| crystal | theory | remark | log10 of the forward rate constant in s⁻¹ (200 °C) | log10 of the forward rate constant in s⁻¹ (300 °C) | log10 of the forward rate constant in s⁻¹ (400 °C) | log10 of the backward rate constant in s⁻¹ (300 °C, per site at unit coverages) |
|---|---|---|---|---|---|---|
| reaction C2* → 2 C* on Al-terminated θ-CuAl2(001) | harmonic transition-state theory on optB88-vdW//rev-vdW-DF2 | the same calculation in rev-vdW-DF2 missed its lab check on barriers; the saddle has no imaginary mode on a rigid slab | -7.1 | -3.6 | -1.0 | -2.4 |